Computed values

crystal & symmetry & system & theory & remark & result \\
\hline
KScHf2O6 & Amm2 & on the lattice of KScTi2O6 & r2SCAN0 & - & theoretical Eg^dir 6.835 eV \\
Zr2N2S & P6_3/mmc & +1.5% shear strain between [1-100] and [11-20] & DFT (PBEsol) & - & theoretical Eg^dir 1.577 eV \\
CuCrO2 & C2/m & - & DFT (PBEsol) & doubtful & hole conductivity effective mass (directional harmonic mean) 2.578 m0 \\
CuRu & P-6m2 & - & rSCAN & - & theoretical band gap 0.0 eV \\
AgSbSe2 & P3m1 & at 4 GPa & hybrid DFT (HSE06) & - & theoretical Eg^dir 0.634 eV \\
SnGa2Ti2Ge & P4mm & -3.6% biaxial strain in the (001) plane & DFT (PBEsol) & - & cell volume per atom 17 Å^3/atom \\
ZrTi2O6 & Immm & - & SevenNet-l3i5+D3(BJ) (machine-learned potential) & - & E_form -3.0 eV atom⁻¹ \\
HfNbN2 & P3m1 & - & MACE-MPA-0 (machine-learned potential) & doubtful: it relaxed to a cell whose proportions differ from the given one's by over 8% & bulk modulus K 203 GPa \\